Crystal  Case  Functional  Remark  Ionization energy [eV]
WMoO<sub>6</sub>  nanosheet  HSE  doubtful  9.19
Pt<sub>3</sub>TeS<sub>2</sub>Se<sub>3</sub>  nanosheet, biaxial strain ε<sub>∥</sub> = +2%  GGA-PBEsol  -  5.65